When the reaction Cu(CH3)* + H* → Cu* + CH4* on Al/Cu-terminated η2-CuAl(001) (axes b < c < a) is calculated with rev-vdW-DF2, the TS Cu···C distance (bond cleavage) is 2.10 angstrom, the C–H distance in the transition state, forming bond is 1.57 angstrom, the ν_imag of the transition state (magnitude, slab frozen) is 1149 cm-1, the net charge on the adsorbate at the saddle point (Bader partitioning) is -0.78 e and the zero-point vibrational energy correction to the forward reaction barrier is 0.00 eV.